Q: What does DFT (PBE) give for monoclinic Ta$_3$CN$_2$ (space group Cm, #8)?
A: The a is 5.216 Å, the unit cell dimension b is 9.221 Å and the unit cell dimension c is 2.935 Å.

Q: What does DFT (PBE) give for PtPd2 (space group I4/mmm)?
A: The a is 2.788 Å, the unit cell dimension c is 11.87 Å, the density ρ is 14.68 g/cm^3, the average nearest-neighbor distance ⟨d$_{NN}$⟩ is 2.788 Å and the smallest interatomic separation is 2.788 Å.